Simulation summary

BAl3Sb2As2 (Amm2) was studied in DFT-PBE (remark: doubtful: it includes the strain energy of another functional's geometry), where its formation energy equals -0.03 eV/atom.